Computed values

[G0W0@ωB97X-D3(BJ)//ωB97X-D3(BJ)] gaseous Sn(OtBu)3, name: tris(tert-butoxo)tin (remark: not checked against measurements): binding energy of occupied level 19 counted down from the HOMO, degenerate levels counted once = 18.7 eV, binding energy of occupied level 20 counted down from the HOMO, degenerate levels counted once = 22.3 eV, binding energy of occupied level 21 counted down from the HOMO, degenerate levels counted once = 24.6 eV, binding energy of occupied level 22 counted down from the HOMO, degenerate levels counted once = 29.7 eV, binding energy of occupied level 23 counted down from the HOMO, degenerate levels counted once = 30.2 eV
[G0W0@ωB97X-D3(BJ)//ωB97X-D3(BJ)] gaseous Mn(OH)(hfac), name: (hexafluoroacetylacetonato)(hydroxo)manganese (remark: not checked against measurements): binding energy of occupied level 19 counted down from the HOMO, degenerate levels counted once = 15.7 eV, binding energy of occupied level 20 counted down from the HOMO, degenerate levels counted once = 15.8 eV, binding energy of occupied level 21 counted down from the HOMO, degenerate levels counted once = 16.3 eV, binding energy of occupied level 22 counted down from the HOMO, degenerate levels counted once = 16.3 eV, binding energy of occupied level 23 counted down from the HOMO, degenerate levels counted once = 16.3 eV, binding energy of occupied level 24 counted down from the HOMO, degenerate levels counted once = 17.1 eV
[G0W0@ωB97X-D3(BJ)//ωB97X-D3(BJ)] gaseous ZrCl3(StBu), name: (tert-butanethiolato)trichlorozirconium (remark: not checked against measurements): binding energy of occupied level 19 counted down from the HOMO, degenerate levels counted once = 26.4 eV, binding energy of occupied level 20 counted down from the HOMO, degenerate levels counted once = 38.3 eV
[G0W0@ωB97X-D3(BJ)//ωB97X-D3(BJ)] gaseous Mo(NtBu)(OH), name: (tert-butylimido)(hydroxo)molybdenum (remark: not checked against measurements): binding energy of occupied level 19 counted down from the HOMO, degenerate levels counted once = 26.6 eV, binding energy of occupied level 20 counted down from the HOMO, degenerate levels counted once = 29.6 eV
[G0W0@ωB97X-D3(BJ)//ωB97X-D3(BJ)] gaseous Hf(iPr)(OMe)3, name: isopropyltrimethoxohafnium (remark: not checked against measurements): binding energy of occupied level 19 counted down from the HOMO, degenerate levels counted once = 30.0 eV
[G0W0@ωB97X-D3(BJ)//ωB97X-D3(BJ)] gaseous Ir(CO)(PMe3), name: carbonyl(trimethylphosphine)iridium (remark: not checked against measurements): binding energy of occupied level 19 counted down from the HOMO, degenerate levels counted once = 33.7 eV
[G0W0@ωB97X-D3(BJ)//ωB97X-D3(BJ)] gaseous WF5(NEt2), name: (diethylamido)pentafluorotungsten (remark: not checked against measurements): binding energy of occupied level 19 counted down from the HOMO, degenerate levels counted once = 17.6 eV, binding energy of occupied level 20 counted down from the HOMO, degenerate levels counted once = 17.9 eV, binding energy of occupied level 21 counted down from the HOMO, degenerate levels counted once = 18.1 eV, binding energy of occupied level 22 counted down from the HOMO, degenerate levels counted once = 20.1 eV, binding energy of occupied level 23 counted down from the HOMO, degenerate levels counted once = 21.8 eV, binding energy of occupied level 24 counted down from the HOMO, degenerate levels counted once = 23.8 eV
[G0W0@ωB97X-D3(BJ)//ωB97X-D3(BJ)] gaseous MoCp(OMe)2, name: (cyclopentadienyl)dimethoxomolybdenum (remark: not checked against measurements): binding energy of occupied level 19 counted down from the HOMO, degenerate levels counted once = 18.3 eV, binding energy of occupied level 20 counted down from the HOMO, degenerate levels counted once = 21.6 eV, binding energy of occupied level 21 counted down from the HOMO, degenerate levels counted once = 22.9 eV, binding energy of occupied level 22 counted down from the HOMO, degenerate levels counted once = 27.2 eV, binding energy of occupied level 23 counted down from the HOMO, degenerate levels counted once = 29.7 eV